Calculated properties

When a (001) superlattice of rock-salt MgO and ZnO (3 and 1 cation planes in turn, stress-free, space group P4/mmm, pseudocubic axes a ≤ b, single domain at 0 K and fixed strain) is calculated with r2SCAN+rVV10 with PBEsol's Born charges and ε∞ (remark: not checked against measurements; r2SCAN+rVV10 misses the rise in permittivity seen in real (Be,Mg)O films), the secant permittivity along the layer normal between ±1 MV/cm is 11.5, the ΔP_⊥ at an out-of-plane field of 1 MV/cm is 0.93 μC/cm² and the stored energy density U at 1 MV/cm along the stacking direction is 0.47 J/cm³.

When a zinc vacancy defect next to copper at the zinc position (Vac_{Zn}–Cu_{Zn}) in O1 Zn1 (net spin 4 μB at charge +1 and 3 μB at charge 0) is calculated with HSE06 + one-dimensional multiphonon theory (remark: the spin is unsure; the carrier changes its orbital on the way; near or past the s-wave limit, so it only shows fast capture; such values missed their lab check badly, and real capture can be far faster), the direct multiphonon hole capture cross-section at 300 K, charge state 0 is 2.4e-14 cm², the direct multiphonon hole capture cross-section at 150 K, charge state 0 is 3.7e-14 cm², the direct multiphonon hole capture cross-section at 450 K, charge state 0 is 1.9e-14 cm², the hole capture coefficient C_p at 300 K by direct multiphonon capture, initial charge state 0 is 2.2e-07 cm³/s and the E_a of the hole-capture cross-section σ_p(T) around 300 K (initial charge state q = 0) is -0.02 eV.

When vacancy-mediated lanthanum diffusion in N1 Ta1 in P6̄2m (on Ta's site, paired with a vacancy of Ta) is calculated with optB86b-vdW on r2SCAN geometries (remark: not checked against measurements; a structure wasn't relaxed in its final electronic state; activation energies built on it missed their lab check), the activation energy for migration in the [001] direction is 5.31 eV, the upper bound on the migration barrier for three-dimensional diffusion is 5.66 eV and the maximum saddle-point energy of the dopant-moving jumps, with the lowest dopant–vacancy pair as zero is 4.71 eV.

When the band of the symmetric Cu-Cl stretch of Cl bonded to two Cu (one mode per cell) at the reacting site after the step MoO2Cl2 → MoO2Cl* + Cl* on clean Cu(110) (1.1 nm² cell) is calculated with rev-vdW-DF2 (remark: the product may have lower forms), the avg. bond length (stretching bonds) is 2.248 angstrom.

We ran DFT-r2SCAN on K1 O3 Ta1 in Pm3̄m (cubic perovskite structure, in shear on (001) along [110], other stresses relaxed) and found that its bond distance r_K–O (bond with the largest elongation, shear strain 0%) is 2.822 angstrom, its bond distance r_K–O (bond with the largest elongation, shear strain 1.4%) is 2.836 angstrom and its bond distance r_K–O (bond with the largest elongation, shear strain 3.5%) is 2.857 angstrom.

When silver at an interstitial site (Agᵢ) in ordered In₀.₂₅Al₀.₇₅P in P4̄3m (an ordered alloy) is calculated with DFT-HSE06 (remark: a lower state may be missing; less sure for a partly filled d or f shell; a charge may not be stable; the host's gap may be too narrow; this method missed its lab check), the (0/-1) charge transition level above the VBM is 2.39 eV and the (0/-1) charge transition level below the CBM is 0.01 eV.

We ran BEEF-vdW on rev-vdW-DF2 geometries on an ordered monolayer of the carboxylic acid C13H26O2 (R-COOH → RCOO* + H*, R = dodecyl, H* on a surface anion) on adsorbate-free RuO₂(110) (remark: this kind of calculation missed its lab check; r2SCAN+rVV10's magnetism here may be an artefact; at one density or more, not every molecule is bonded to the surface; at one density or more, protons moved, so the layer isn't quite the equation's product; at one density or more, without spin, though the layer may be magnetic) and found that its surface density that minimises the energy per adsorbed molecule (2.55, 3.4 and 5.1 compared) is 2.55 molecules/nm².

When gaseous LuMe2 (name: dimethyllutetium) is calculated with binary-encounter-Bethe (BEB) theory on G0W0 levels//ωB97X-D3(BJ) (remark: not checked against measurements), the ⟨σ_ion v⟩ for Maxwellian electrons at kT_e = 2 eV is 1.2e-15 m³/s, the ⟨σ_ion v⟩ for Maxwellian electrons at kT_e = 3 eV is 6e-15 m³/s, the ⟨σ_ion v⟩ for Maxwellian electrons at kT_e = 5 eV is 2.7e-14 m³/s and the ⟨σ_ion v⟩ for Maxwellian electrons at kT_e = 10 eV is 1.1e-13 m³/s.

We ran DFT-r2SCAN on tin at the gallium position next to nitrogen at the arsenic position (Sn_{Ga}–N_{As}) in As1 Ga1 (charge 0, C3v symmetry, local vibrational mode: the 2nd highest of 2) (remark: less sure, as it changed much with one k-point; may lie within the host's longitudinal optical band) and found that its harmonic vibrational frequency is 297 cm⁻¹ and its harmonic LVM frequency (defect nitrogen as ¹⁵N instead of ¹⁴N) is 291 cm⁻¹.

We ran RPBE//r2SCAN+rVV10 on the reaction N-GaMe2* + NH2 → N-GaMe(NH2)* + Me (ligand's substitution by a radical; following N-H* + GaMe3 → N-GaMe2* + CH4; the grafted Ga is bonded to one N and one NH2 of the surface) on NH₂/H-terminated GaN(101̄0), with one NH₂ per surface Ga and one H per surface N (0.99 nm² cell) (remark: not checked against measurements) and found that its E_ads before reaction (negative = bound) is 0.07 eV, its overall reaction energy, from separated reactants to separated products is -0.79 eV, its energy of reaction from isolated reactants to adsorbed products, before any product desorbs is -0.70 eV and its desorption energy of the gas-phase product is -0.09 eV.

We ran r2SCAN+rVV10 on the reaction YCl3* + en(g) → YCl3(en)* (en = ethylenediamine) at a top Y atom (originally bonded to 5 O) on bare bixbyite Y2O3(111) (1.94 nm² cell) (remark: not checked against measurements; a state may be metastable) and found that its ΔE_rxn for the ligand-uptake step is -0.86 eV.

When a lone Co adatom on the Sb-alloyed Ta(110) surface, with Sb in 25% of top-layer sites is calculated with r2SCAN+rVV10 (remark: this method missed its lab check on metal adatoms; functionals disagree on its spin; the added element's arrangement is assumed; one such structure, met by chance), the atomic adsorption energy with respect to the isolated atom, once incorporated into or reconstructing the surface is -5.435 eV.

When an extra Co atom in amorphous Si4O5N2 (charge +2, Fermi level at mid-gap, mean over cells' lowest sites) is calculated with DD-PBE0 on r2SCAN geometries (remark: not checked against measurements; a learned potential made the glass), the formation energy with μ_Co set to the energy of an isolated Co atom is -1.14 eV.

When substitutional zirconium (Zr_{C}) in C in Fd3̄m (charge +1, spin 1/2, about Cs symmetry, nucleus: C with 4 C at 1.51 to 1.55 Å, 2.19 Å from the atom with the most spin, mean of 2 alike) is calculated with DFT-HSE06, the smallest-magnitude principal component of the carbon-13 HFC tensor is 4.17 MHz, the ¹³C hyperfine principal value A_2 (intermediate in magnitude) is 4.35 MHz, the ¹³C hyperfine tensor eigenvalue with the largest absolute value is 10.6 MHz and the core-polarization correction to the ¹³C Fermi-contact hyperfine coupling is -1.69 MHz.

When a C atom (bonded to 3 F, and to O of the surface) of intact adsorbed CF3 on (2×2)-O_fcc/Ir(111) at θ_O = 0.25 (coverage 0.98 per nm²) is calculated with RPBE ΔSCF on r2SCAN+rVV10 geometries (remark: its lab check passed, but had no case like this; a bond of the surface opens), the BE(C 1s) relative to the Fermi edge with single-line experimental calibration is 291.08 eV.

We ran PBEsol ΔSCF on r2SCAN+rVV10 geometries on a C atom (in C6H20HfN3O3Zr; bonded to 3 H and N; one of 6 alike) of the adsorbed product of the step Hf-O-H* + Zr(NMe2)4 → Hf-O-Zr(NMe2)3* + HNMe2 (earlier: HfCl4 binds at O-H and loses Cl as HCl, then H2O replaces the grafted group's Cl with OH, releasing HCl (three times)) on α-cristobalite SiO2(101) with 4.9 single silanols per nm² (coverage 0.61 per nm²) (remark: not checked against measurements; the product may have lower forms) and found that its C 1s core-level shift (CLS) vs. gas-phase Zr(NMe2)4 C bonded to 3 H and N, mean of 8 alike atoms is -0.16 eV.

We ran DD-RSH-CAM on gold at the lead position (Au_{Pb}) in O3 Pb1 Zr1 in Pbam (on the 4h site with 8 O neighbours at a mean 2.73 Å) (remark: this charge state isn't settled) and found that its closest gold–oxygen distance, charge state +3 is 1.99 angstrom, its off-center distance of the Au dopant, charge state +3 is 1.32 angstrom, its closest gold–oxygen distance, charge state +1 is 1.97 angstrom, its off-center distance of the Au dopant, charge state +1 is 1.34 angstrom, its closest gold–oxygen distance, charge state -1 is 2.22 angstrom and its off-center distance of the Au dopant, charge state -1 is 0.49 angstrom.

We ran PBE0-D3(BJ)//ωB97X-D3(BJ) on the homogeneous gas-phase protolytic reaction between RuF₅ and HCl producing RuClF₄ and HF (remark: the same calculation in ωB97M-V missed its lab check on transition metals' reaction enthalpies) and found that its molar reaction enthalpy Δ_rH at T = 298 K is -65.3 kJ mol⁻¹.

We ran r2SCAN+rVV10 on SiMe3(NMe2) adsorbed on Ge(111), with one H on each top Ge atom (coverage 0.80 per nm², intact) (remark: not checked against measurements) and found that its electronic adsorption energy ΔE_ads, exothermic negative is -0.41 eV.

When hydrogen at an interstitial site next to nitrogen at the oxygen position (Hᵢ–N_{O}) in Hf1 O2 in Pca2₁ (charge +2, at a 3-fold site of O, C1 symmetry, atom: the defect's N, with 1 H, 1 O and 2 Hf as neighbours) is calculated with DFT-r2SCAN, the single-atom spring constant k_max along the stiffest direction with all other atoms clamped is 50.1 eV/Å², the on-site force constant along the intermediate principal axis (all other atoms fixed) is 27.4 eV/Å² and the minimum principal value of the onsite force-constant tensor Φ_ii (all other atoms clamped) is 19.3 eV/Å².

We ran harmonic transition-state theory on rev-vdW-DF2 on the reaction Rh(EtCp)(cod)* → Rh(cod)* + (EtCp)* on Rh(211) precovered with 11.2 H per nm² (1.78 nm² cell, cod: 1,5-cyclooctadiene) (remark: this method missed its lab check on clean surfaces' barriers; an adsorbate's ring lies on the surface, and has nearly left its metal; may be too fast, as any rise to the separated fragments isn't counted) and found that its lg(k_fwd/s⁻¹) at 200 °C is 10.4, its lg(k_fwd/s⁻¹) at 300 °C is 10.9 and its lg(k_fwd/s⁻¹) at 400 °C is 11.2.

When the reaction N-H* + GeF4 → N-GeF3* + HF (first ligand exchange) on β-Si₃N₄(0001) surface with 6.0 NH₂/nm² and 6.0 NH/nm² (1.50 nm² cell) is calculated with r2SCAN+rVV10, the position of the slab's highest filled level on the vacuum scale following the reaction and release of any volatile product is -5.03 eV, the slab LUMO energy relative to vacuum after the reaction step (any gaseous product removed) is -1.53 eV and the Δμ_z per cell (z outward, surface after the step minus surface before, any gaseous product removed) is -0.65 e Å.

We ran PBEsol ΔSCF on r2SCAN+rVV10 geometries on an N atom (bonded to 2 C and Hf, and to Al of the surface; one of 2 alike) of intact adsorbed Hf(NEtMe)4 on clean Al(111) (coverage 0.69 per nm²) (remark: its lab check passed, but had no case like this) and found that its BE(N 1s) relative to the Fermi edge with single-line experimental calibration is 398.84 eV.

We ran rev-vdW-DF2 on an ordered monolayer of the thiol C6H5F9S (R-SH → RS* + H*, R = 1H,1H,2H,2H-perfluorohexyl, H* on a surface anion) on clean anatase TiO₂(101) surface (2.58 molecules per nm², 1 per cell) (remark: this kind of calculation missed its lab check; such changes were mostly too negative; protons moved, so the layer isn't quite the equation's product) and found that its work function shift ΔΦ on coating (vacuum-level step, excluding band bending) is -0.59 eV.

When the ligand redistribution WH₃(O)F(g) + BH₃(g) → WH₄(O)(g) + BH₂F(g) is calculated with collision-limit rate theory on ωB97M-V//ωB97X-D3(BJ) (remark: not checked against measurements; no saddle was found, and the real rate may be far lower), the upper bound on log10(reaction probability per collision) at 100 °C (high-pressure limit) is -5.8, the upper bound on log10(reaction probability per collision) at 200 °C (high-pressure limit) is -4.4, the upper bound on log10(reaction probability per collision) at 300 °C (high-pressure limit) is -3.6 and the upper bound on log10(reaction probability per collision) at 400 °C (high-pressure limit) is -2.9.

When interstitial O (charge 0; 0.7 Å into the amorphous SiO2 from the interface; nearest its centre are O at 0.0 Å, Si at 1.6 Å and Hf at 2.0 Å) in a stack of amorphous HfO2 on amorphous SiO2 is calculated with PBEsol on HSE06 geometries (remark: atoms' shifts narrowly missed their lab check; one small model of the interface; includes a wider rearrangement of the stack; atoms move off their sites), the initial-state O 1s binding energy shift due to the defect, for a single atom 3.1 Å from the defect centre is -0.09 eV, the initial-state O 1s binding energy shift due to the defect, for a single atom 3.2 Å from the defect centre is -0.08 eV, the initial-state Si 2p binding energy shift due to the defect, for a single atom 3.3 Å from the defect centre is -0.07 eV, the initial-state O 1s binding energy shift due to the defect, for a single atom 3.4 Å from the defect centre is -0.07 eV, the initial-state O 1s binding energy shift due to the defect, for a single atom 3.6 Å from the defect centre is -0.06 eV and the initial-state Hf 4f binding energy shift due to the defect, for a single atom 3.7 Å from the defect centre is -0.09 eV.

We ran DFT-r2SCAN on a Ga atom (bonded to 4 O; 3.06 Å from the defect) at an O vacancy (charge +2; the missing O was bonded to 3 Zn; nearest metals Zn at 1.8 Å, Zn at 1.9 Å, Ga at 3.0 Å, Ga at 3.1 Å and Ga at 3.2 Å) in Ga-Zn-O in the amorphous phase (Ga:Zn at. ratio 1:2) (remark: not checked against measurements; a learned potential made the glass; includes a lasting rearrangement of the glass; without the cell's charged background, about 0.2 eV higher per unit of positive charge; with the core hole its sign may differ) and found that its Ga 1s BE shift (initial state only) vs. mean Ga BE of the defect-free film is -0.21 eV and its initial-state Ga 1s core-level binding energy shift relative to the same atom in the defect-free structure is 0.17 eV.

We ran HISS on the Si vacancy (V_Si) near the SiO₂/4H-SiC(112̄0) interface (0.7 Å into the 4H-SiC from interface 2, at a site bonded to 3 C + 1 O) (remark: one site in one model; the defect moves or rebonds away from this site; includes a wider rearrangement of the stack; its rebonding leaves an atom further out short of a bond; a broken-symmetry spin state; the same calculation in HSE06 missed its lab check) and found that its effective correlation energy U_eff at charge state 0 is -1.02 eV and its effective correlation energy U_eff at charge state -1 is 0.99 eV.

When Si-site-doped SiGe (F-43m) with 3.7×10²⁰ Se atoms per cm³ (1.56% of that sublattice) (ordered alloy, periodic array of neutral dopants, at the undoped r2SCAN lattice, site symmetry -43m) is calculated with DFT-r2SCAN (remark: not checked against measurements), the avg. NN bond length at the Se atom is 2.603 angstrom, the Se off-center displacement is 0.00 angstrom, the average first-nearest-neighbor (1NN) distance at the host site prior to substitution is 2.402 angstrom, the mean linear strain ε_lin if the fixed-cell constraint were released is 0.099 %, the doping-induced linear strain coefficient β (ε = βN) is 2.69 Å³ and the calculated ΔE_g from dopant-induced strain only is 0.005 eV.

We ran r2SCAN molecular dynamics on the O recoil in Ga1 In1 O4 Zn1 (layered, Ga/Zn-ordered structure, axes b < a < c, bonded to 1 Ga and 3 In, 182-atom cell at 0 K, kicked about 3° off [-100], 28° from pointing at a bonded neighbour, on a line that passes 1.1 Å from the In atom 2.0 Å ahead) and found that its maximum excursion d_max of the primary knock-on atom (PKA) following a recoil of 11.9 eV is 1.67 angstrom, its maximum excursion d_max of the primary knock-on atom (PKA) following a recoil of 14.3 eV is 2.11 angstrom, its maximum excursion d_max of the primary knock-on atom (PKA) following a recoil of 17.2 eV is 3.10 angstrom and its maximum excursion d_max of the primary knock-on atom (PKA) following a recoil of 24.8 eV is 2.78 angstrom.

We ran RPBE on As1 In1 in F4̄3m (in compression along [110], other stresses relaxed) (remark: past the first instability in r2SCAN) and found that its true compressive stress at 14% compression is 11.1 GPa, its true compressive stress at 16% compression is 12.2 GPa, its true compressive stress at 17% compression is 12.5 GPa, its true compressive stress at 18% compression is 12.4 GPa and its true compressive stress at 20% compression is 10.1 GPa.

When Zr on Al's site next to a vacancy of N in wurtzite AlN in P63mc (charge -1, spin 1/2, about Cs symmetry) is calculated with PBEsol on HSE06 geometries, the total spin-up minus spin-down population of the Al atoms is 0.42 electrons, the total spin-up minus spin-down population of the N atoms is 0.25 electrons and the total spin-up minus spin-down population of the Zr atoms is 0.33 electrons.